amorphous Y0.79Al0.21O1.348N0.101 / r²SCAN+rVV10 (remark: a learned potential made the glass) / site-averaged Al Born charge: 2.59 e / site-averaged N Born charge: -2.76 e / site-averaged O Born charge: -2.35 e / site-averaged Y Born charge: 3.65 e
amorphous 57.5HfO2–19.8Y2O3–22.8SiO2 (mol%) / r²SCAN+rVV10 (remark: a learned potential made the glass; this method failed its lab check; its conductivities tend to be low) / thermal conductivity at 600 K from Allen-Feldman theory: 0.882 W/mK
amorphous Al41Si35Ba24 oxide / r²SCAN+rVV10 (remark: a learned potential made the glass) / ρ: 3.48 g/cm^3
amorphous As37Se63 / DFT-r2SCAN (remark: a learned potential made the glass) / total dielectric constant (electronic + ionic): 10.232
amorphous As7Se65Te28 / r²SCAN+rVV10 (remark: a learned potential made the glass) / ρ: 4.83 g/cm^3
amorphous Ti62N26Zn12 / DFT-r2SCAN (remark: a learned potential made the glass; some cells are partly ordered) / Kubo-Greenwood resistivity at 300 K: 237 μΩ·cm
amorphous 65.9MgO–19.8Al2O3–8.4TiO2–6SiO2 (mol%) / DFT-HSE06 (remark: a learned potential made the glass) / theoretical bandgap with tail states: 4.680 eV
amorphous 35.1In2O3–64.9ZnO (mol%) / r²SCAN+rVV10 (remark: a learned potential made the glass) / isochoric specific heat capacity from harmonic phonons at 500 K: 0.465 J/(g K) / isochoric specific heat capacity from harmonic phonons at 600 K: 0.477 J/(g K)
amorphous Si68Y20Al12 oxynitride with 31% N / DFT-r2SCAN (remark: a learned potential made the glass) / formation energy per atom (ΔE_f): -2.469 eV atom⁻¹
Fe65B28C7 glass / DFT-r2SCAN (remark: a learned potential made the glass) / ρ: 7.01 g/cm^3
amorphous 50.4La2O3–34.6MgO–15HfO2 (mol%) / r²SCAN+rVV10 (remark: a learned potential made the glass; this method failed its lab check; its conductivities tend to be low) / Allen-Feldman thermal conductivity at 300 K: 0.776 W/mK / thermal diffusivity (300 K): 0.349 mm²/s
amorphous 55.1SiO2–23.2B2O3–21.7Al2O3 (mol%) / r²SCAN+rVV10 (remark: a learned potential made the glass) / ρ: 2.336 g/cm^3 / elastic modulus (E): 62.561 GPa / mean coordination of the cations: 3.734 / mean bond length ⟨d⟩: 1.602 angstrom / formation energy per atom (E_form): -2.860 eV atom⁻¹
amorphous In67Zn33 oxide / r²SCAN+rVV10 (remark: a learned potential made the glass) / clamped-ion relative permittivity: 4.52 / static dielectric constant (electronic + ionic): 14.5
amorphous Sn33.33O66.67, H_O center, site-averaged / DFT-r2SCAN (remark: the same calculation in HSE06 failed its lab check; a learned potential made the glass; only 2 of 6 sites gave a value) / trap level E_t − E_v (+/-): 2.06 eV
amorphous 19In2O3–35.7ZnO–27.4ZrO2–17.9HfO2 (mol%) / r²SCAN+rVV10 (remark: a learned potential made the glass; this method failed its lab check; its conductivities tend to be low) / thermal conductivity at 600 K from Allen-Feldman theory: 0.971 W/mK
amorphous Si22In17Te61 / r²SCAN+rVV10 (remark: a learned potential made the glass; its conductivities tend to be high) / minimum thermal conductivity at 300 K (Cahill-Pohl model): 0.25 W/mK / Cahill-Pohl minimum thermal conductivity at high temperature: 0.25 W/mK / P-wave velocity V_P: 2.35 km/s / transverse elastic wave velocity: 1.29 km/s